Task: estimate the PBEsol on HSE06 geometries result for the V_O-Sc_Hf complex in ordered Hf0.5Zr0.5O2 (Pc) (polar orthorhombic phase, Hf and Zr in alternate (001) planes, charge +2, spin 1/2, on the O site with 2 Hf and 1 Zr at a mean 2.11 Å, about C1 symmetry, nucleus: O with 2 Hf at 2.14 to 2.21 Å and 2 Zr at 2.20 to 2.22 Å, 2.72 Å from the atom with the most spin).
Answer: ¹⁷O isotropic hyperfine coupling constant 0.39 MHz, anisotropic part b of the ¹⁷O hyperfine interaction (A∥ = a_iso + 2b) -3.08 MHz, electric quadrupole interaction constant eQV_zz/h of O-17 -1.55 MHz and spin density integrated over the atom's Voronoi cell 0.017 electrons